Calculated properties

- YTa4Mn5 (No. 123): PET-OMat-S (machine-learned potential) volume 15.1 Å³ per atom
- C2H10N2Te5 (P21212): DFT (LDA) density of states within about 0.4 eV of the Fermi level 0.151 states/eV per atom
- CrInAl2 (No. 139): DFT-PBEsol density 5.728 g/cm³, mean distance to the nearest neighbour 2.767 Å, lattice constant a 3.913 Å, lattice constant c 8.360 Å, mean distance from the In site to its 12 nearest neighbours 2.831 Å
- Pd2Al (No. 12): r²SCAN+SOC formation energy -0.77 eV per atom